Computed values

We ran r²SCAN on a Ga atom (bonded to 4 O; 2.73 Å from the defect) at interstitial H (charge +1; as a hydroxyl; nearest metals Zn at 2.5 Å, Ga at 2.7 Å, In at 2.8 Å, Zn at 3.0 Å and Zn at 3.1 Å) in amorphous In-Ga-Zn oxide (In:Ga:Zn = 1:3:6) (remark: such values missed their lab check; a learned potential made the glass) and found that its C_Q(⁷¹Ga) is 12.6 MHz and its asymmetry parameter η of the electric field gradient tensor is 0.30.